First-principles data

Crystal, Space group, Method, Remark, Result
Mg2In6Ga, C2/m, r2SCAN, -, "width of the energy range where the principal components of Re ε differ in sign 0.00 eV; mean ε2 over 800–2500 nm (interband only, no Drude term) 101"
Rb2YGaSi4O12, C2/c, r2SCAN, -, Si–O nearest-neighbor distance 1.60 angstrom; Ga–O nearest-neighbor distance 1.81 angstrom; Y–O nearest-neighbor distance 2.22 angstrom; Rb–O nearest-neighbor distance 2.84 angstrom
La3CS2, C2/c, r2SCAN, -, mean atoms-in-molecules (AIM) basin volume for La 22.3 Å3; mean atoms-in-molecules (AIM) basin volume for C 22.9 Å3; mean atoms-in-molecules (AIM) basin volume for S 28.3 Å3
NbVW2S8, Pmm2, r2SCAN+rVV10, -, G-modulus 34.7 GPa; Young's modulus E 86.5 GPa; Poisson's ratio 0.24; density 5.80 g/cc; hydrostatic bulk modulus 41.9 GPa; elastic anisotropy index Aᵁ 6.8
C7H16N6O3, P-1, r2SCAN+rVV10, -, "electron occupation of the 2p subshell per nitrogen atom 3.6; nitrogen 2p band centre (filled states only, valence band top at zero) -5.54 eV"
BiU2N2, I4/mmm, r2SCAN, -, density 12.1 g/cc
SrLaGa3, Cmcm, r2SCAN, -, smallest gallium–gallium separation d_min 2.48 angstrom; Sr–Ga nearest-neighbor distance 3.29 angstrom; La–Ga nearest-neighbor distance 3.35 angstrom
calcium tin oxide, C2/c, r2SCAN, -, Sn–O nearest-neighbor distance 2.04 angstrom; Ca–O nearest-neighbor distance 2.32 angstrom
C6H2CdN2O4, P21/c, HSE06, -, theoretical Eg (direct) 3.76 eV; theoretical band gap in the presence of spin-orbit coupling 3.62 eV
Ru2CrSb, Fm-3m, r2SCAN + SOC, -, magnetic anisotropy constant K 2.02 MJ/m³; magnetic anisotropy ΔE 0.76 meV per magnetic atom
Na2ZrGeS5, Cmc21, r2SCAN, -, volume per atom 22.7 Å³ per atom
KTlVCl4, I4mm, r2SCAN+U+rVV10, -, m*_DOS (electrons) 2.9 m_0; effective density of states in the conduction band at 300 K 1.3e+20 per cm³; spacing of the two lowest conduction bands in the spin channel of the CBM 0.05 eV; hole effective mass mp* 7.6 m_0; density-of-states mass md* for holes 8.6 m_0; valence band effective density of states Nv at 300 K 6.3e+20 per cm³
Cu2ZnSnSe3S, Cm, r2SCAN, -, ε1 at 633 nm 7.0; imaginary relative permittivity (2nk) at 633 nm 3.7
Ca3Au2As, P-3m1, r2SCAN, -, product of resistivity and electron mean free path along the least favourable axis 23.3 ×10⁻¹⁶ Ω m²
In4SnS7, Pmn21, r2SCAN+rVV10, -, "electron occupation of the 3p subshell per sulfur atom 4.7; sulfur 3p band centre (filled states only, valence band top at zero) -1.98 eV"
MnPt2, Cmcm, r2SCAN, "metallic, and in good metals electrons carry most of the heat", bulk-to-shear modulus ratio 2.52; P-wave velocity VP 4.33 km s⁻¹; transverse wave speed cT 2.20 km s⁻¹; average sound velocity 2.47 km s⁻¹; Debye temperature 298 K; amorphous limit of the lattice thermal conductivity 0.80 W m⁻¹ K⁻¹